Simulation summary

monoclinic Hf4Ta2Al3C3 (C2/c, No. 15), neutral Al antisite on the Ta site, vs. pure elements, 24 atoms/cell by rMS-RPBEl (remark: doubtful: it includes the strain energy of another functional's geometry) -> E_form 1.75 eV
monoclinic LaPtGe2 (P2_1/m, No. 11), Sn-for-Ge substitution (3-fold site), 1 of 16 replaced by HSE06 (remark: doubtful: it includes the strain energy of another functional's geometry) -> substitution energy 0.31 eV